Simulation summary

substitutional N on the O site in amorphous In-Zn-O (In:Zn = 1:1) (O site with Zn–O = 1.96 Å and In–O = 2.02, 2.14 Å before defect formation, E_F = E_CBM, chemical potentials from ½N2 and ½O2) was studied in HSE06 (relaxed in HSE06) (remark: a learned potential made the glass; not checked against measurements, and a related check on crystals missed; one site in one model), where its E^f (q = +1) equals 5.08 eV.

Within rev-vdW-DF2, CH3N(CH2)CHC(CH2)O adsorption on Ni-terminated δ-Ni2Si(100), axes ordered b < a < c (remark: this method missed its lab check) is found to have a formation energy w.r.t. CH4(g) + H2O(g) + NH3(g) + H2(g) of 4.86 eV.

Within r2SCAN+rVV10//rev-vdW-DF2, Nb(CH3O)3 adsorbed on Si-terminated NbSi2(10-12) (remark: the same calculation in rev-vdW-DF2 missed its lab check) is found to have a formation energy relative to Nb(s), CH4(g), H2O(g) and H2(g) of -0.32 eV.

Within DFT-HSE06, one added water molecule (whole or as two hydroxyls) in amorphous Ga-Zn oxide (Ga:Zn = 5:1) (at a site beside a void where it rests at charge 0 as two hydroxyls, with O bonded to Ga at 1.91 Å, Zn at 2.08 Å, and O bonded to Ga at 1.95 Å, Zn at 2.08 Å, Ga at 2.09 Å, Fermi level at the conduction band minimum, against water vapour) (remark: a learned potential made the glass; not checked against measurements, and a related check on crystals missed; without dispersion; one site in one model) is found to have an E^f (q = 0) of -0.46 eV.

Within HSE06 (relaxed in HSE06), O interstitial in amorphous InGaZnO4 (at a site where it rests at charge 0 as a peroxide ion, with O bonded to Ga at 1.91 Å, Ga at 2.08 Å, and O bonded to Zn at 2.00 Å, In at 2.17 Å, Fermi level at the conduction band minimum, against ½O2) (remark: a learned potential made the glass; not checked against measurements, and a related check on crystals missed; one site in one model) is found to have an E^f (q = 0) of 1.06 eV.

Within rev-vdW-DF2, SiH2 adsorbed on Ru(0001) (remark: this method missed its lab check) is found to have a formation energy ΔE_f with respect to gaseous SiH4 and H2 of -2.13 eV.

Rh(cyclo[CCH2CH2CHCHCH2CH2CH]) adsorbed on Rh(211) was studied in rev-vdW-DF2 (remark: this method missed its lab check), where its reaction energy of formation from solid rhodium, gaseous CH4 and gaseous H2 equals 6.00 eV.

Co(tmeda)Cl adsorbed on Co/Si-terminated CoSi(100) (tmeda: tetramethylethylenediamine) was studied in rev-vdW-DF2 (remark: this method missed its lab check), where its formation energy with Co(s), CH4(g), NH3(g), HCl(g) and H2(g) as reference species equals 2.83 eV.

Within optB88-vdW//rev-vdW-DF2, BCl2 on Cu(111) (remark: the same calculation in rev-vdW-DF2 missed its lab check) is found to have a formation energy E_f with respect to gaseous HCl, BH3 and H2 of -1.97 eV.

a-In-Zn-O (In:Zn = 2:1) containing an O_i defect (at a site where it rests at charge 0 as a peroxide ion, with O bonded to Zn at 2.03 Å, In at 2.18 Å, Zn at 2.44 Å, and O bonded to Zn at 2.09 Å, In at 2.28 Å, In at 2.56 Å, Fermi level at the conduction band minimum, against ½O2) was studied in HISS (remark: a learned potential made the glass; not checked against measurements, and a related check on crystals missed; one site in one model), where its E^f (q = 0) equals 0.58 eV and its E^f (q = -2) equals -0.83 eV.

AlI4(ads) on Al-terminated CuAl2(001), θ phase was studied in r2SCAN+rVV10//rev-vdW-DF2 (remark: the same calculation in rev-vdW-DF2 missed its lab check; an adsorbate has partly split; some starts fell apart, so it may be short-lived), where its reaction energy of formation from solid aluminum, gaseous HI and gaseous H2 equals -6.54 eV.

an interstitial N2 molecule in amorphous In-Ga oxide (In:Ga = 1:1) (at a site beside a void where it rests at charge 0 as an N2 molecule, with N bonded to no metal, and N bonded to no metal, Fermi level at the conduction band minimum, against N2 gas) was studied in DFT-r2SCAN (remark: a learned potential made the glass; not checked against measurements; without dispersion; one site in one model), where its E^f (q = 0) equals 1.78 eV.

MoI2 adspecies on the Si termination of tetragonal MoSi2(112) was studied in RPBE//rev-vdW-DF2 (remark: the same calculation in rev-vdW-DF2 missed its lab check), where its reaction energy of formation from solid molybdenum, gaseous HI and gaseous H2 equals -2.78 eV.

Within HSE06 (relaxed in HSE06), a-In-Zn-O (In:Zn = 5:1) containing an Cl_i defect (site average, E_F at the conduction-band edge, referenced to ½Cl2) (remark: a learned potential made the glass; not checked against measurements) is found to have an E^f (q = -1) of -0.45 eV.

Within HISS, interstitial Cl in a non-crystalline In-Ga-Zn mixed oxide (In:Ga:Zn = 1:4:1 by moles of metal) (site where the -1 charge state is a chloride anion, Cl coordinated to one Zn at 2.46 Å and two In at 2.79 and 2.89 Å, E_F at the conduction band edge, with respect to 1/2 Cl2) (remark: a learned potential made the glass; not checked against measurements; one site in one model; includes a lasting rearrangement of the glass) is found to have an E^f (q = -1) of -1.21 eV.

CF3C(O)2CHC(CF3)O adsorbed on Ir(111) was studied in RPBE//rev-vdW-DF2 (remark: the same calculation in rev-vdW-DF2 missed its lab check), where its formation energy w.r.t. H2O(g) + CH4(g) + HF(g) + H2(g) equals 12.80 eV.

substitutional Cl on the O site in amorphous Ga-Zn-O (Ga:Zn = 2:1) (O site, d(O–Ga) = 1.85, 2.03 Å and d(O–Zn) = 2.12, 2.15 Å in the defect-free cell, E_F = E_CBM, chemical potentials from ½Cl2 and ½O2) was studied in HSE06 (relaxed in HSE06) (remark: a learned potential made the glass; not checked against measurements; one site in one model), where its E^f (q = +1) equals 2.02 eV and its E^f (q = -1) equals 2.74 eV.

Within rev-vdW-DF2, SiCl2F/C54-TiSi2(131) (Si/Ti-terminated, axis convention a < b < c) (remark: this method missed its lab check; some starts fell apart, so it may be short-lived) is found to have a formation energy w.r.t. HF(g) + SiH4(g) + HCl(g) + H2(g) of -4.84 eV.

interstitial O2 in a-InGaZnO with In:Ga:Zn = 3:1:1 (site next to a void, relaxing at q = 0 to triplet O2 with no O–metal bonds, Fermi level at the CBM, referenced to gas-phase O2) was studied in DFT-HSE06 (remark: a learned potential made the glass; not checked against measurements, and a related check on crystals missed; without dispersion; one site in one model; includes a lasting rearrangement of the glass), where its E^f (q = 0) equals 0.75 eV and its E^f (q = -1) equals 0.47 eV.

the H interstitial near the Al2O3/4H-SiC(0001) interface (1.2 Å into the amorphous Al2O3 from interface 1, the Si face, (0001), of 4H-SiC against Al2O3, bonded to 1 O at charge +1, bonded to 2 Al at charge -1, Fermi level at the VBM of 4H-SiC, against H2 molecules) was studied in HISS (remark: one site in one model; includes a wider rearrangement of the stack; its depth differs with its charge; not checked against measurements), where its defect formation energy E_f for q = -1 equals 3.16 eV.

interstitial Cl in a non-crystalline In-Ga-Zn mixed oxide (In:Ga:Zn = 10:1:1 by moles of metal) (at a site where it rests at charge -1 as a chloride ion, with Cl bonded to In at 2.65 Å, In at 2.69 Å, In at 2.99 Å, In at 3.00 Å, Fermi level at the conduction band minimum, against ½Cl2) was studied in DFT-r2SCAN (remark: a learned potential made the glass; not checked against measurements; one site in one model), where its E^f (q = -1) equals -0.72 eV.

interstitial N2 in a-InGaZnO with In:Ga:Zn = 1:1:4 (next to a void, where at charge 0 it settles as molecular N2, one N forming a 2.34 Å bond to Zn and the other lacking metal bonds, Fermi level at the bottom of the conduction band, N2 gas as the reference state) was studied in DFT-HSE06 (remark: a learned potential made the glass; not checked against measurements; without dispersion; one site in one model), where its E^f (q = 0) equals 1.40 eV.

Within DD-PBE0, an interstitially incorporated N2 molecule in amorphous indium-gallium oxide (In:Ga molar ratio of 3:1) (site beside a cavity, molecular N2 when q = 0, no metal–N bond at either end, n-type limit with E_F at the CBM, vs. N2 gas) (remark: a learned potential made the glass; not checked against measurements; without dispersion; one site in one model) is found to have an E^f (q = 0) of 1.55 eV.

Al(CH3) adsorbed on Ni(111) was studied in rev-vdW-DF2 (remark: this method missed its lab check), where its reaction energy of formation from solid aluminum, gaseous CH4 and gaseous H2 equals -0.95 eV.

H interstitial in amorphous Ga2O3 (mean over 15 sites with 1 Ga around the site, Fermi level at the conduction band minimum, against ½H2) was studied in DFT-HSE06 (remark: a learned potential made the glass; not checked against measurements), where its energy of formation at charge -1, taking only the hydride form for charge -1 equals 0.48 eV.

nitrogen incorporated in place of oxygen in an amorphous oxide of In, Ga and Zn in the atomic ratio 2:1:1 (O site initially coordinated by four In (2.10, 2.17, 2.19, 2.38 Å), Fermi level at the CBM, chemical potentials from ½N2 and ½O2) was studied in DFT-HSE06 (remark: a learned potential made the glass; not checked against measurements, and a related check on crystals missed; one site in one model; includes a lasting rearrangement of the glass), where its E^f (q = +1) equals 5.66 eV.

SiC adsorbed on RhAl(110) exposing both Al and Rh atoms was studied in rev-vdW-DF2 (remark: this method missed its lab check), where its formation energy E_f with respect to gaseous CH4, SiH4 and H2 equals 2.03 eV.

Within HISS, an O vacancy near the interface of SiO2 on 4H-SiC(11-20) (1.7 Å into the amorphous SiO2 from interface 2, at a site bonded to 2 Si, Fermi level at the VBM of 4H-SiC, against O2 molecules) (remark: one site in one model; the carrier is trapped on other atoms nearby; the defect moves or rebonds away from this site; not checked against measurements) is found to have a defect formation energy E_f for q = -2 of 14.04 eV.

O interstitial in amorphous In2O3 (at a site where it rests at charge 0 as a peroxide ion, with O bonded to In at 2.13 Å, and O bonded to In at 2.11 Å, In at 2.17 Å, Fermi level at the conduction band minimum, against ½O2) was studied in HSE06 (relaxed in HSE06) (remark: a learned potential made the glass; not checked against measurements, and a related check on crystals missed; one site in one model), where its E^f (q = 0) equals 0.86 eV.

Within RPBE//rev-vdW-DF2, RuH(PF3)4 adsorbed on Al-terminated RuAl(100) (remark: the same calculation in rev-vdW-DF2 missed its lab check; some starts fell apart, so it may be short-lived) is found to have a formation energy relative to Ru(s), HF(g), PH3(g) and H2(g) of -6.12 eV.

Within RPBE//rev-vdW-DF2, Co(C2H4)Cl adsorbed on CoAl(110) exposing both Al and Co atoms (remark: the same calculation in rev-vdW-DF2 missed its lab check) is found to have a formation energy relative to Co(s), CH4(g), HCl(g) and H2(g) of 2.11 eV.

interstitial O in amorphous In-Ga-Zn oxide (In:Ga:Zn = 2:1:3) (at a site where it rests at charge 0 as a peroxide ion, with O bonded to Ga at 1.91 Å, In at 2.38 Å, and O bonded to Zn at 2.01 Å, Zn at 2.02 Å, Zn at 2.15 Å, Fermi level at the conduction band minimum, against ½O2) was studied in DD-PBE0 (remark: a learned potential made the glass; not checked against measurements, and a related check on crystals missed; one site in one model), where its E^f (q = 0) equals 0.94 eV.